Formula & System & Theory & Remark & Shift on doping of the fourth-lowest level into which the conduction band edge splits (majority spin) [eV] & Spectral weight of the fourth-lowest level into which the conduction band edge splits (majority spin) [%] & Shift on doping of the fifth-lowest level into which the conduction band edge splits (majority spin) [eV] & Spectral weight of the fifth-lowest level into which the conduction band edge splits (majority spin) [%] \\
\hline
2H-WS2 (P63/mmc) with Br on 1.56% of the S sites (5.7×10²⁰ cm⁻³) & bulk layered crystal, periodic array of neutral dopants, at the undoped r2SCAN+rVV10 lattice, no spin-orbit coupling & TASK on r2SCAN+rVV10 geometries & not checked against measurements; its carriers are neither clearly free nor bound; the conduction band edge is ill-defined & 0.035 & 11 & 0.132 & 11 \\